DFT results

HSE03 predicts that a 2D sheet of PbHgSe2 (-1.5% biaxial strain in its plane) (remark: doubtful) has an ionization energy of 6.04 eV.
GGA-PBE predicts that Pd2Ni2GeSi3 [Pm] (-0.75% biaxial strain in the (001) plane) has a density of states within about 0.2 eV of the Fermi level of 0.339 states/eV per atom.